First-principles data

Ge(100)-(2×1), with one OH and one H on each dimer, and every OH on the same side of the row, etch step (*Ge)2(*GeH)Ge(OH) + HF(g) → (*Ge)2GeF(OH) + *GeH2 (HF breaking the Ge-Ge dimer bond), at the Ge that starts bonded to O at 1.80, Ge at 2.44, Ge at 2.45 and Ge at 2.51 Å, whose 2.51 Å bond breaks, 1.28 nm² cell by RPBE//r2SCAN+rVV10 (remark: not checked against measurements) -> reactant adsorption energy (negative if bound) -0.49 eV, reaction energy ΔE_r (product relative to isolated reactants) -0.05 eV
hydrogen-passivated Si(100)-2×1 surface with one H bonded to each dimer Si atom, reaction Si-H* + Y(MeCp)3 → Si-Y(MeCp)2* + MeCpH (ligand exchange on a hydrogen-ended surface), simulation cell of area 1.18 nm² by RPBE//r2SCAN+rVV10 (remark: not checked against measurements) -> reactant adsorption energy (negative if bound) 0.66 eV, energy of the separated products relative to the separated reactants 1.10 eV, net energy change from isolated reactants to isolated products at the most favorable site examined 1.13 eV, reaction energy ΔE_r before product desorption, referenced to the separated reactants 1.95 eV, desorption energy E_des of the gaseous product -0.85 eV
bare Mo(110), reaction CCTBA → CO* + C11H10Co2O5* (dissociative adsorption), 1.12 nm² cell by r2SCAN+rVV10 (remark: not checked against measurements) -> adsorption energy before reaction (negative if bound) -6.01 eV, ΔE_rxn from the separated reactants to the product -5.76 eV, reaction energy ΔE, separated reactants → product, at the most favorable site found -8.01 eV
Cl-terminated m-HfO2(-111) (9.2 Cl nm⁻²), ligand transfer Cl* + Htfac → tfac* + HCl (tfac = trifluoroacetylacetonate), which hands tfac to a top Hf atom (originally bonded to 4 O and 3 Cl), cell area 1.31 nm² by rev-vdW-DF2//r2SCAN+rVV10 (remark: not checked against measurements; includes the strain of a crowded layer) -> adsorption energy before reaction (negative if bound) -0.46 eV
H-terminated Si0.5Ge0.5(100)-(2×1) with one H per dimer atom, reaction Si-H* + SiH2(NEt2)2 → Si-SiH2(NEt2)* + HNEt2 (ligand exchange on a hydrogen-ended surface), surface supercell of 1.22 nm² by rev-vdW-DF2//r2SCAN+rVV10 (remark: not checked against measurements; one random arrangement of the alloy) -> adsorption energy before reaction (negative if bound) -0.61 eV, overall reaction energy, from separated reactants to separated products 0.01 eV
OH-terminated α-cristobalite SiO2(101) with 4.9 OH nm⁻² as single silanols, reaction O-Ta(NtBu)(NEtMe)2* + H2O → O-Ta(NtBu)(NEtMe)(OH)* + HNEtMe (co-reactant's ligand exchange; following O-H* + Ta(NtBu)(NEtMe)3 → O-Ta(NtBu)(NEtMe)2* + HNEtMe; the grafted Ta is bonded to one O of the surface), simulation cell of area 1.63 nm² by r2SCAN+rVV10 (remark: not checked against measurements; the reference surface relaxed to a lower form) -> reactant adsorption energy (negative if bound) -0.74 eV, energy of the separated products relative to the separated reactants 0.22 eV, net energy change from isolated reactants to isolated products at the most favorable site examined -0.52 eV, reaction energy ΔE_r before product desorption, referenced to the separated reactants -0.79 eV, desorption energy E_des of the gaseous product 1.01 eV
hydroxylated α-Al2O3(0001) with 15.3 bridging OH per nm², reaction O-H* + InMe2(dmp) → O-InMe(dmp)* + CH4 (first ligand exchange; dmp = 3-dimethylaminopropyl), simulation cell of area 1.37 nm² by RPBE//r2SCAN+rVV10 (remark: not checked against measurements; a bond of the adsorbed molecule has already changed) -> reactant adsorption energy (negative if bound) 0.64 eV
otherwise H-covered GaN(0001), reaction H2O(g) + C2H5* → OH* + C2H6(g) (exchange with a surface group; the molecule's H atom bonds to the surface group's C atom, and the rest of the molecule stays on the surface) at a surface Ga atom, H on three top atoms in four, a neighbouring Ga bears H, 1.05 nm² cell by rev-vdW-DF2//r2SCAN+rVV10 (remark: not checked against measurements) -> adsorption energy before reaction (negative if bound) -1.18 eV, overall reaction energy, from separated reactants to separated products -0.51 eV, energy of the adsorbed products relative to the separated reactants, before desorption -0.90 eV, E_des of the gaseous product 0.39 eV
HfF4 (100), ligand transfer F* + In(CH3)3 → CH3* + InF(CH3)2, which hands CH3 to a top Hf atom (originally bonded to 6 F), cell area 1.52 nm² by rev-vdW-DF2//r2SCAN+rVV10 (remark: not checked against measurements) -> adsorption energy before reaction (negative if bound) -0.77 eV, net reaction energy including product desorption, relative to the separated reactants 0.96 eV, ΔE from separated reactants to adsorbed products, prior to desorption -0.79 eV, desorption energy (E_des) of the gas-phase product 1.76 eV
NH2/NH-terminated β-Si3N4(10-10) (4.5 NH2/nm², 4.5 NH/nm²), etch step (*N)3Si(NH2) + HF(g) → (*N)2SiF(NH2) + *NH (HF breaking the Si-N back bond), in-plane cell area of 1.32 nm² by RPBE//r2SCAN+rVV10 (remark: not checked against measurements) -> reactant adsorption energy (negative if bound) -0.50 eV, reaction energy ΔE_r (product relative to isolated reactants) -0.17 eV, ΔE_rxn (separated reactants → product, best site found) -0.45 eV
unpassivated Cu(111) surface, reaction Cu(acac)2 → Cu(acac)* + acac* (dissociative adsorption), surface supercell of 0.88 nm² by r2SCAN+rVV10 (remark: not checked against measurements; a bond of the adsorbed molecule has already changed) -> adsorption energy before reaction (negative if bound) -1.91 eV
hydroxylated rutile SnO2(110) with 4.7 terminal OH and 4.7 bridging OH per nm², reaction O-Sn(NMe2)3* + O3 → O-Sn(NMe2)2(NMeCH2-OOOH)* (oxidant's insertion; following O-H* + Sn(NMe2)4 → O-Sn(NMe2)3* + HNMe2; the grafted Sn is bonded to one O and one OH of the surface), surface supercell of 1.29 nm² by HSE06-D3(BJ)//r2SCAN+rVV10 (remark: not checked against measurements; an electron probably moves on adsorption; sensitive to the slab's thickness; the starting surface has a lower form; the surface has already gained unpaired spins) -> adsorption energy before reaction (negative if bound) -0.67 eV
bare Ge(001)-2×1 surface, reaction GeH4(g) → GeH3* + H* (dissociative adsorption; GeH3 goes to the B atom and H to the Ge atom) at the two atoms of one dimer (bare Ge and bare B), surface supercell of 2.56 nm² by rev-vdW-DF2//r2SCAN+rVV10 (remark: not checked against measurements) -> adsorption energy before reaction (negative if bound) -0.30 eV, reaction energy ΔE, separated reactants → product, at the most favorable site found -1.64 eV
hydrogen-terminated 4H-SiC(000-1) with one C-H bond per top-layer C atom, etch step (*Si)3CH + CH3(g) → (*Si)3C• + CH4(g) (CH3• taking H), in-plane cell area of 0.98 nm² by rev-vdW-DF2//r2SCAN+rVV10 (remark: not checked against measurements; on the hexagonally stacked one of this polytype's two terraces) -> reactant adsorption energy (negative if bound) -0.13 eV, energy of the separated products relative to the separated reactants -0.37 eV, reaction energy before product desorption (relative to isolated reactants) -0.52 eV, desorption energy of the gas-phase product 0.15 eV
hydroxylated monoclinic ZrO2(001), with 7.5 bridging OH per nm², reaction O-H* + WF6 → O-WF5* + HF (first ligand exchange), 1.07 nm² cell by HSE06-D3(BJ)//r2SCAN+rVV10 (remark: not checked against measurements) -> reactant adsorption energy (negative if bound) -1.54 eV, energy of the separated products relative to the separated reactants -1.43 eV, reaction energy ΔE_r before product desorption, referenced to the separated reactants -2.07 eV, desorption energy E_des of the gaseous product 0.64 eV
wurtzite ZnO(10-10) surface, hydroxylated to 3.0 terminal OH nm⁻² and 3.0 bridging OH nm⁻², with 3.0 H2O nm⁻², reaction O-H* + ZrCp(NMe2)3 → O-Zr(C5H5)(NMe2)2* + HNMe2 (first ligand exchange), surface supercell of 1.34 nm² by r2SCAN+rVV10 (remark: not checked against measurements) -> adsorption energy before reaction (negative if bound) -1.02 eV, overall reaction energy, from separated reactants to separated products -1.73 eV, energy of the adsorbed products relative to the separated reactants, before desorption -1.98 eV, E_des of the gaseous product 0.25 eV